{"formula": "F-terminated Si(100)-(2×1) (one F per dimer atom)", "case": "one impact of a neutral 50 eV Ar atom, incident at 75° from the normal, on a line that passes 1.24 Å from F 1.5 Å above the top and 0.74 Å from F 1.5 Å above the top, slab at 0 K, depths below the host's highest atom, negative above it", "xc": "r²SCAN molecular dynamics", "remark": "one trajectory, not a mean", "distance between the projectile and the closest atom at time 98.2 fs [Å]": 3.40}